{"compound": "splitting of the Ge–Ge bond of the SiGe model cluster Ge(SiH3)2(OH)-GeH3 in water with OH⁻ as the etching species", "system": "1 M etchant, 3 more waters treated explicitly, associative channel", "method": "LC-ωPBE-D3(BJ)/SMD//B3LYP-D4", "remark": "this method missed its lab check; ωB97M-V's barriers for Ge and SiGe are far above those from measured etch rates", "largest free energy barrier at 25 °C measured from the reactants or any preceding minimum [kJ mol⁻¹]": 93.9, "lg(k/s⁻¹) per bond from Eyring theory at 25 °C and c(etchant) = 1 mol/L": -3.7}
{"compound": "the aqueous cleavage of the Si-O bond of SiF3-OSi(OH)3 (a cluster model of SiO2) by OH⁻", "system": "4 further explicit waters, etchant at 1 mol/L, a second alternative to the lowest path found, associative path", "method": "ωB97M-V/SMD//B3LYP-D4", "remark": "this method missed its lab check", "largest free energy barrier at 25 °C measured from the reactants or any preceding minimum [kJ mol⁻¹]": 63.0}
{"compound": "the aqueous cleavage of the Si-H bond of Si(SiH3)3-H (a cluster model of silicon) by water", "system": "2 further explicit waters, in pure water, direct path with no adduct", "method": "r2SCAN-D4/SMD//B3LYP-D4", "remark": "this method missed its lab check", "largest free energy barrier at 25 °C measured from the reactants or any preceding minimum [kJ mol⁻¹]": 131.6, "log10 of the pseudo-first-order Eyring rate constant per bond in s⁻¹ at 25 °C in pure water": -10.3}
{"compound": "aqueous oxidation of the Ge-Ge bond of Ge(OGeH3)(GeH3)2-GeH3 (a cluster model of germanium under its native oxide) by H2O2", "system": "extra explicit H2O: 3, etchant: 1 mol/L, mechanism: one-step oxidation", "method": "ωB97M-V/SMD//B3LYP-D4", "remark": "this method missed its lab check; ωB97M-V's barriers for Ge and SiGe are far above those from measured etch rates", "largest free energy barrier at 25 °C measured from the reactants or any preceding minimum [kJ mol⁻¹]": 148.4, "lg(k/s⁻¹) per bond from Eyring theory at 25 °C and c(etchant) = 1 mol/L": -13.2, "base-10 logarithm of the second-order rate constant per bond in L/(mol·s) from the Eyring equation at 25 °C and infinite dilution": -13.2}
{"compound": "hydrolytic cleavage of the germanium–oxygen bond of the GeO2 model compound Ge(OH)3-OGe(OH)3 by H2O in an aqueous medium", "system": "no added explicit water, 1 mol L⁻¹ etchant, alternative associative mechanism to the lowest-lying path found", "method": "ωB97M-V/SMD//B3LYP-D4", "remark": "this method missed its lab check", "largest free energy barrier at 25 °C measured from the reactants or any preceding minimum [kJ mol⁻¹]": 106.9}
{"compound": "the aqueous cleavage of the Si-O bond of Si(OSiH3)F2-OSiH3 (a cluster model of SiO2) by HF2⁻", "system": "1 further explicit water, etchant at 1 mol/L, a second alternative to the lowest path found, associative path", "method": "r2SCAN-D4/SMD//B3LYP-D4", "remark": "this method missed its lab check; with so few waters the barrier may be far off", "largest free energy barrier at 25 °C measured from the reactants or any preceding minimum [kJ mol⁻¹]": 35.5}
{"compound": "NH3-facilitated splitting of the Si–N linkage of Si(NH2)2(OH)-N(SiH3)2 (a molecular model of silicon nitride) by water in aqueous media", "system": "3 additional explicit waters, etchant concentration 1 mol/L, associative mechanism, alternative to the lowest-energy path located", "method": "ωB97M-V/SMD//B3LYP-D4", "remark": "this method missed its lab check; ωB97M-V's Si-N barriers are far below those from measured etch rates", "largest free energy barrier at 25 °C measured from the reactants or any preceding minimum [kJ mol⁻¹]": 90.1}
{"compound": "aqueous cleavage of the Si-O bond of Si-OH at a corner of the cage Si4O6, whose other corners bear H (a cluster model of SiO2) by HF2⁻", "system": "1 M etchant, 3 more waters treated explicitly, associative channel", "method": "LC-ωPBE-D3(BJ)/SMD//B3LYP-D4", "remark": "this method missed its lab check", "largest free energy barrier at 25 °C measured from the reactants or any preceding minimum [kJ mol⁻¹]": 37.4, "lg(k/s⁻¹) per bond from Eyring theory at 25 °C and c(etchant) = 1 mol/L": 6.2}
{"compound": "OH⁻-mediated Si–Ge bond scission in the SiGe model cluster Si(GeH3)(OH)2-GeH3 in water", "system": "1 M etchant, 4 more waters treated explicitly, associative channel", "method": "LC-ωPBE-D3(BJ)/SMD//B3LYP-D4", "remark": "this method missed its lab check; ωB97M-V's barriers for Ge and SiGe are far above those from measured etch rates", "largest free energy barrier at 25 °C measured from the reactants or any preceding minimum [kJ mol⁻¹]": 61.2, "lg(k/s⁻¹) per bond from Eyring theory at 25 °C and c(etchant) = 1 mol/L": 2.1}
{"compound": "OH⁻-induced cleavage of the Si-C bond of Si(OH)3-C6H5 in water (cluster model of an as-deposited or plasma-treated low-k film)", "system": "1 M etchant, 3 more waters treated explicitly, associative channel", "method": "PBE0-D3(BJ)/SMD//B3LYP-D4", "remark": "this method missed its lab check; B3LYP-D4 and ωB97M-V disagree, so the saddle may be misplaced", "largest free energy barrier at 25 °C measured from the reactants or any preceding minimum [kJ mol⁻¹]": 121.3, "lg(k/s⁻¹) per bond from Eyring theory at 25 °C and c(etchant) = 1 mol/L": -8.5}
{"compound": "Si-N cleavage reaction in the SiN_x wet etch by aqueous HF (model cluster Si(OH)3-NHSiH3)", "system": "1 M etchant, 2 more waters treated explicitly, associative channel", "method": "LC-ωPBE-D3(BJ)/SMD//B3LYP-D4", "remark": "this method missed its lab check; ωB97M-V's Si-N barriers are far below those from measured etch rates", "largest free energy barrier at 25 °C measured from the reactants or any preceding minimum [kJ mol⁻¹]": 58.7, "lg(k/s⁻¹) per bond from Eyring theory at 25 °C and c(etchant) = 1 mol/L": 2.5}
{"compound": "aqueous cleavage of the Si-B bond of SiH2(OH)-BH3⁻ (a cluster model of boron-doped silicon) by OH⁻ with N(CH3)4⁺", "system": "with 3 extra waters treated explicitly, 1 mol L⁻¹ preassembled etchant, direct pathway involving no adduct", "method": "ωB97M-V/C-PCM//B3LYP-D4", "remark": "this method missed its lab check", "largest free energy barrier at 25 °C measured from the reactants or any preceding minimum [kJ mol⁻¹]": 147.2, "log10 k (Eyring, per bond, k in s⁻¹, 25 °C, 1 M preassociated etchant)": -13.0}
{"compound": "Ge–Ge bond cleavage by water in the Ge cluster model Ge(OH)2F-GeH3 in the aqueous phase", "system": "+3 explicit H2O, pure H2O, direct, no adduct, not the lowest path found", "method": "r2SCAN-D4/SMD//B3LYP-D4", "remark": "this method missed its lab check; a structure keeps a stray imaginary mode; ωB97M-V's barriers for Ge and SiGe are far above those from measured etch rates", "largest free energy barrier at 25 °C measured from the reactants or any preceding minimum [kJ mol⁻¹]": 152.3}
{"compound": "the aqueous cleavage of the Ta-O bond of TaO(OH)2-OTaO(OH)2 (a cluster model of Ta2O5) by F⁻", "system": "4 further explicit waters, etchant at 1 mol/L, a path on which the metal first binds the new group", "method": "ωB97M-V/SMD//B3LYP-D4", "remark": "this method missed its lab check; the metal has fewer neighbors than in many solids, so may react far more easily than its film; the metal may hold too few waters; ωB97M-V's barriers on metals are below measured ones; forms with a further bridge, which can be much lower, were left out", "largest free energy barrier at 25 °C measured from the reactants or any preceding minimum [kJ mol⁻¹]": 58.7, "lg(k/s⁻¹) per bond from Eyring theory at 25 °C and c(etchant) = 1 mol/L": 2.5}
{"compound": "aqueous-phase Si–O bond cleavage by H2O in a Si(CH3)2(OH)-OH cluster model of low-k organosilicate glass", "system": "3 additional explicit water molecules, pure water, associative mechanism", "method": "DLPNO-CCSD(T)/CBS//B3LYP-D4 plus ωB97M-V/SMD solvation", "remark": "this method missed its lab check", "largest free energy barrier at 25 °C measured from the reactants or any preceding minimum [kJ mol⁻¹]": 146.9, "log10 of the pseudo-first-order Eyring rate constant per bond in s⁻¹ at 25 °C in pure water": -12.9}
{"compound": "aqueous-phase Si–N bond scission by H3PO4 + H3O⁺ in the SiCN model cluster Si(CH3)3-NHSiH3", "system": "with 3 extra waters treated explicitly, 1 mol L⁻¹ preassembled etchant, direct pathway involving no adduct", "method": "ωB97M-V/C-PCM//B3LYP-D4", "remark": "this method missed its lab check; ωB97M-V's Si-N barriers are far below those from measured etch rates", "largest free energy barrier at 25 °C measured from the reactants or any preceding minimum [kJ mol⁻¹]": 28.9, "log10 k (Eyring, per bond, k in s⁻¹, 25 °C, 1 M preassociated etchant)": 7.7}
{"compound": "NH3-assisted reaction of H2O with Si(SiH3)(OH)2-H (Si cluster model) that breaks the Si–H bond in aqueous solution", "system": "1 M etchant, 3 more waters treated explicitly, associative channel", "method": "ωB97M-V/SMD//B3LYP-D4", "remark": "this method missed its lab check", "largest free energy barrier at 25 °C measured from the reactants or any preceding minimum [kJ mol⁻¹]": 69.2, "lg(k/s⁻¹) per bond from Eyring theory at 25 °C and c(etchant) = 1 mol/L": 0.7, "base-10 logarithm of the second-order rate constant per bond in L/(mol·s) from the Eyring equation at 25 °C and infinite dilution": 0.7}
{"compound": "Si–Si bond breaking by F⁻ attack on SiH(SiH3)2-SiH3 in water (cluster model for Si)", "system": "microsolvated by 2 extra waters, 1 mol/L etchant, direct reaction without forming an adduct, not the most favorable path found", "method": "DLPNO-CCSD(T)/CBS//B3LYP-D4 plus ωB97M-V/SMD solvation", "remark": "this method missed its lab check; rough, as a constrained structure stands in for a saddle", "largest free energy barrier at 25 °C measured from the reactants or any preceding minimum [kJ mol⁻¹]": 107.7}
{"compound": "H3PO4-induced rupture of the Zn–O bond of Zn(OH)(H2O)2–OIn(OH)2(H2O) in aqueous medium (cluster representing an oxide of In, Ga, Zn or Sn, like IGZO or ITO)", "system": "microsolvated by 3 extra waters, 1 mol/L etchant, metal binds the entering ligand first", "method": "PBE0-D3(BJ)/SMD//B3LYP-D4", "remark": "this method missed its lab check; a lower path may exist; the metal has fewer neighbors than in many solids, so may react far more easily than its film; the metal may hold too few waters; ωB97M-V's barriers on metals are below measured ones; forms with a further bridge, which can be much lower, were left out", "largest free energy barrier at 25 °C measured from the reactants or any preceding minimum [kJ mol⁻¹]": 34.2, "lg(k/s⁻¹) per bond from Eyring theory at 25 °C and c(etchant) = 1 mol/L": 6.8}
{"compound": "Ge–Si oxidation reaction between ClO⁻ and the Ge(OH)3–SiH3 molecular cluster model of SiGe in aqueous solution", "system": "multistep oxidation in 1 M etchant with 3 extra explicit solvent waters", "method": "r2SCAN-D4/SMD//B3LYP-D4", "remark": "this method missed its lab check; only the oxidant's O transfer was searched, and its Cl transfer may be much faster; ωB97M-V's barriers for Ge and SiGe are far above those from measured etch rates", "largest free energy barrier at 25 °C measured from the reactants or any preceding minimum [kJ mol⁻¹]": 28.3, "lg(k/s⁻¹) per bond from Eyring theory at 25 °C and c(etchant) = 1 mol/L": 7.8}
{"compound": "the aqueous cleavage of the Si-O bond of SiF-O at a corner of the cube Si8O12, whose other corners bear H (a cluster model of SiO2) by acid hydrolysis with H3O⁺", "system": "3 further explicit waters, etchant at 1 mol/L, associative path", "method": "LC-ωPBE-D3(BJ)/SMD//B3LYP-D4", "remark": "this method missed its lab check; probably too high, as the hydronium must stay beside the bond", "largest free energy barrier at 25 °C measured from the reactants or any preceding minimum [kJ mol⁻¹]": 106.1, "lg(k/s⁻¹) per bond from Eyring theory at 25 °C and c(etchant) = 1 mol/L": -5.8}
{"compound": "H2O2-mediated cleavage of the Hf–N bond in aqueous solution (O–O bond preserved, oxidised hafnium nitride surface modelled as a HfF3-NH2 cluster)", "system": "microsolvated by 3 extra waters, 1 mol/L etchant, metal binds the entering ligand first", "method": "ωB97M-V/SMD//B3LYP-D4", "remark": "this method missed its lab check; the metal has fewer neighbors than in many solids, so may react far more easily than its film; the metal may hold too few waters; ωB97M-V's barriers on metals are below measured ones", "largest free energy barrier at 25 °C measured from the reactants or any preceding minimum [kJ mol⁻¹]": 42.3, "lg(k/s⁻¹) per bond from Eyring theory at 25 °C and c(etchant) = 1 mol/L": 5.4}
{"compound": "the aqueous cleavage of the Si-Ge bond of SiH(GeH3)2-GeH3 (a cluster model of SiGe) by acid hydrolysis with H3O⁺", "system": "3 further explicit waters, etchant at 1 mol/L, direct path with no adduct", "method": "ωB97M-V/C-PCM//B3LYP-D4", "remark": "this method missed its lab check; probably too high, as the hydronium must stay beside the bond; ωB97M-V's barriers for Ge and SiGe are far above those from measured etch rates", "largest free energy barrier at 25 °C measured from the reactants or any preceding minimum [kJ mol⁻¹]": 193.2, "lg(k/s⁻¹) per bond from Eyring theory at 25 °C and c(etchant) = 1 mol/L": -21.0}
{"compound": "the aqueous cleavage of the Si-Si bond of Si(OH)3-SiH2F (a cluster model of silicon) by HF", "system": "3 further explicit waters, etchant at 1 mol/L, an alternative to the lowest path found, associative path", "method": "r2SCAN-D4/SMD//B3LYP-D4", "remark": "this method missed its lab check", "largest free energy barrier at 25 °C measured from the reactants or any preceding minimum [kJ mol⁻¹]": 73.7}
{"compound": "cleavage of the Ge–O bond by H3PO4 in water for the Ge(OH)3-OSiH3 cluster model of oxidized SiGe", "system": "1 M etchant, 4 more waters treated explicitly, associative channel", "method": "LC-ωPBE-D3(BJ)/SMD//B3LYP-D4", "remark": "this method missed its lab check", "largest free energy barrier at 25 °C measured from the reactants or any preceding minimum [kJ mol⁻¹]": 49.2, "lg(k/s⁻¹) per bond from Eyring theory at 25 °C and c(etchant) = 1 mol/L": 4.2}
{"compound": "the aqueous oxidation of the Si-B bond of SiH2(OH)-BH3⁻ (a cluster model of boron-doped silicon) by H2O2", "system": "3 further explicit waters, etchant at 1 mol/L, an alternative to the lowest path found, multistep oxidation", "method": "PBE0-D3(BJ)/SMD//B3LYP-D4", "remark": "this method missed its lab check", "largest free energy barrier at 25 °C measured from the reactants or any preceding minimum [kJ mol⁻¹]": 133.2}
{"compound": "scission of the Zn-O linkage in Zn(OH)(H2O)2-OGa(OH)2(H2O), a cluster model for an oxide containing In, Ga, Zn or Sn such as IGZO or ITO, by H2C2O4 in water", "system": "microsolvated by 3 extra waters, 1 mol/L etchant, metal binds the entering ligand first", "method": "r2SCAN-D4/SMD//B3LYP-D4", "remark": "this method missed its lab check; the metal has fewer neighbors than in many solids, so may react far more easily than its film; the metal may hold too few waters; ωB97M-V's barriers on metals are below measured ones; forms with a further bridge, which can be much lower, were left out", "largest free energy barrier at 25 °C measured from the reactants or any preceding minimum [kJ mol⁻¹]": 30.5, "lg(k/s⁻¹) per bond from Eyring theory at 25 °C and c(etchant) = 1 mol/L": 7.5}
{"compound": "aqueous oxidation of the Si-H bond of Si(SiH3)F2-H (a cluster model of silicon) by H2O2 with HF", "system": "extra explicit H2O: 3, etchant: 1 M and preassociated, oxidation: multistep", "method": "r2SCAN-D4/SMD//B3LYP-D4", "remark": "this method missed its lab check", "largest free energy barrier at 25 °C measured from the reactants or any preceding minimum [kJ mol⁻¹]": 39.3, "log10 k (Eyring, per bond, k in s⁻¹, 25 °C, 1 M preassociated etchant)": 5.9}
{"compound": "the aqueous oxidation of the Si-Si bond of SiH2(OH)-SiH3 (a cluster model of silicon) by ClO⁻", "system": "3 further explicit waters, etchant at 1 mol/L, an alternative to the lowest path found, multistep oxidation", "method": "LC-ωPBE-D3(BJ)/SMD//B3LYP-D4", "remark": "this method missed its lab check; only the oxidant's O transfer was searched, and its Cl transfer may be much faster", "largest free energy barrier at 25 °C measured from the reactants or any preceding minimum [kJ mol⁻¹]": 65.7}
{"compound": "Ge–Ge bond cleavage by water in the Ge cluster model Ge(OH)F2-GeH3 in the aqueous phase", "system": "3 additional explicit water molecules, pure water, associative mechanism", "method": "r2SCAN-D4/SMD//B3LYP-D4", "remark": "this method missed its lab check; ωB97M-V's barriers for Ge and SiGe are far above those from measured etch rates", "largest free energy barrier at 25 °C measured from the reactants or any preceding minimum [kJ mol⁻¹]": 162.0, "log10 of the pseudo-first-order Eyring rate constant per bond in s⁻¹ at 25 °C in pure water": -15.6}
{"compound": "oxidation of the Ge–Te bond in the GeTe cluster model GeH2(OH)-TeGeH3 by Br2 in aqueous solution", "system": "multistep oxidation in 1 M etchant with 3 extra explicit solvent waters", "method": "LC-ωPBE-D3(BJ)/SMD//B3LYP-D4", "remark": "this method missed its lab check", "largest free energy barrier at 25 °C measured from the reactants or any preceding minimum [kJ mol⁻¹]": 24.0, "lg(k/s⁻¹) per bond from Eyring theory at 25 °C and c(etchant) = 1 mol/L": 8.6}
{"compound": "the aqueous cleavage of the Ge-O bond of Ge(OH)3-OSiH3 (a cluster model of SiGe's oxide) by water", "system": "no further explicit waters, etchant at 1 mol/L, direct path with no adduct", "method": "ωB97M-V/C-PCM//B3LYP-D4", "remark": "this method missed its lab check", "largest free energy barrier at 25 °C measured from the reactants or any preceding minimum [kJ mol⁻¹]": 103.1, "log10 of the pseudo-first-order Eyring rate constant per bond in s⁻¹ at 25 °C in pure water": -5.3}